Calculated properties

1. ordered Sn₀.₂₅Ge₀.₂₅Si₀.₅O₂ (#5), biaxially strained by +1% in the (010) plane: MACE-MPA-0 (machine-learned potential) mean atomic volume 17 Å3/atom
2. C2GeSi (C2/m): r²SCAN formation energy 0.5 eV/atom
3. K₅AgS₃ (#189), biaxially strained by -3% in the (0001) plane: HSE06@PBE calculated lowest direct bandgap 2.287 eV
4. YIn₄N₅ (#87): HSE06@PBE calculated band gap 1.3 eV
5. ZrSiTe (#129), biaxially strained by +1% in the (100) plane: PBE+D3(BJ) (remark: without LO-TO splitting) highest-frequency Γ mode without LO–TO splitting 337 1/cm
6. La₂TaSbO₈ (#8): r²SCAN (remark: doubtful) hole conductivity effective mass (directional harmonic mean) 2.259 mₑ
7. Zr₂N₂S (#194), strained +1.5% in shear between [11̄00] and [112̄0]: DFT-LDA lowest q = 0 optical phonon frequency ν_opt (minus sign if imaginary) 75.01 1/cm, orientationally averaged electronic relative permittivity ε_r,∞ 9.818, long-wavelength index of refraction (isotropic average) 3.133
8. Nb₂NAsO (#10), P = 6 GPa: GGA-PBEsol unit cell dimension a 5.183 Å, b-axis lattice constant 2.854 Å, lattice constant c 6.340 Å, theoretical density 5.596 g cm⁻³, ⟨d_NN⟩ 2.157 Å, d_min(N–first shell) 2.027 Å
9. awaruite (Ni₃Fe), biaxially strained by +2.4% in the (110) plane: GGA-PBE net magnetic moment μ 1.2 μ_B/atom; vs measured: unstrained Ni3Fe (Cu3Au type, Pm-3m): saturation moment per atom = 1.2 μB (0 K, ordered state)
10. Ge₂SiN₄ (#6): HSE06@PBE calculated lowest direct bandgap 4.406 eV
11. 4H diamond (C): GFN1-xTB (tight binding) bulk modulus B 530 GPa; vs measured: C (diamond): bulk modulus = 443 GPa (isothermal)
12. ZrPtS₂Se₂, nanosheet, ε_biax = +1.6% in plane: GGA-PBEsol (remark: doubtful) VBM depth below vacuum 6.0 eV
13. TiPO₄ (#63), ε_biax = +1% in the (010) plane, all other strains zero: PBE+U (remark: doubtful) N(E) within ~0.4 eV of E_F 0.116 states/eV per atom
14. Sn2Si5 (Imma): PET-OMat-S (machine-learned potential) mean atomic volume 24 Å3/atom
15. CuCrSnS4 (Imma), +3% shear strain between [100] and [001]: GGA-PBEsol largest single-site spin moment (m_max) 2.516 μ_B, strain energy per atom 2.615 meV/atom, shearing stress (τ) 1.520 GPa
16. Al₃P₂As (#156): GGA-PBE low-frequency dielectric constant 11
17. B₂AlSb₃ (#156): DFT-LDA mean atomic volume 21 Å3/atom
18. CaCrBO₄ (#37): PBE+U formation energy -2.7 eV/atom
19. rocksalt SrO, P = 20 GPa: GW (G0W0@LDA) calculated lowest direct bandgap 5.236 eV; vs measured: SrO (NaCl structure, Fm-3m) at ambient pressure: smallest direct gap = 5.79 eV (2 K, at X)
20. Cu3AsSe4 (I-42m): PBE+D3 N(E) within ~0.2 eV of E_F 0.304 states/eV per atom
21. ordered Cd₀.₅Mg₀.₅Al₂O₄ (#216): SevenNet-l3i5 (machine-learned potential) (remark: without LO-TO splitting) highest-frequency Γ mode without LO–TO splitting 810 1/cm
22. CaMgZn₄As₄ (#10), ε_biax = -3.6% in the (001) plane, all other strains zero: GGA-PBEsol lowest q = 0 optical phonon frequency ν_opt (minus sign if imaginary) 66.61 1/cm
23. Cd₅Al₃ (#38), biaxially strained by -1.5% in the (001) plane: GGA-PBEsol (remark: doubtful: the cells may differ in a second way, such as a distortion that only some of them made, so their differences needn't come from the stated change) lattice constant c 10.99 Å, theoretical density 6.803 g cm⁻³, ⟨d_NN⟩ 2.777 Å, longest Cd–neighbour distance in the first coordination sphere 3.157 Å, relative change in the (001) interplanar spacing 1.336 %
24. tetragonal ZrO₂, biaxially strained by +2% in the (110) plane: GGA-PBEsol lowest q = 0 optical phonon frequency ν_opt (minus sign if imaginary) 73.36 1/cm, orientationally averaged electronic relative permittivity ε_r,∞ 5.549, long-wavelength index of refraction (isotropic average) 2.356; vs measured: ZrO2 (tetragonal, P42/nmc): refractive index = 2.05 (film, visible region, approximate); unstrained ZrO2 (tetragonal, P42/nmc): electronic permittivity = 4.9 (average over directions)
25. ordered Mg₀.₅Hg₀.₅Se₀.₂₅Te₀.₇₅ (#6): SevenNet-0 (machine-learned potential) lowest q = 0 optical phonon frequency ν_opt (minus sign if imaginary) 17.58 1/cm
26. TiNbO₄ (#119): GGA-PBEsol net magnetic moment μ 0.1 μ_B/atom
27. SrHgPI (#25), with the lattice vectors of SrHgPBr: r2SCAN+D3(BJ)-ATM (remark: without LO-TO splitting) highest-frequency Γ mode without LO–TO splitting 352 1/cm
28. ordered HfS₁.₈Se₀.₂ (#156): MACE-MPA-0+D3(BJ) (machine-learned potential) (remark: without LO-TO splitting) highest-frequency Γ mode without LO–TO splitting 332 1/cm
29. NbW (#221): GGA-PBEsol theoretical density 13.98 g cm⁻³, ⟨d_NN⟩ 2.774 Å, unit cell dimension a 3.203 Å, mean distance d_avg of the 8 nearest atoms from the W site 2.774 Å
30. epsilon-FeSi (P213): DFT-LDA (remark: doubtful: it includes the strain energy of another functional's geometry) formation energy -0.5 eV/atom; vs measured: formation enthalpy = -80.3 kJ/mol (298 K)
31. LaReSbBi (I4/mmm): GGA-PBEsol theoretical density 10.91 g cm⁻³, ⟨d_NN⟩ 2.979 Å, unit cell dimension a 4.415 Å, lattice constant c 20.49 Å, mean distance d_avg of the 12 nearest atoms from the La site 3.348 Å
32. GeCrTe3, sheet, +4% biaxial strain in its plane: GGA-PBEsol calculated band gap 0.8 eV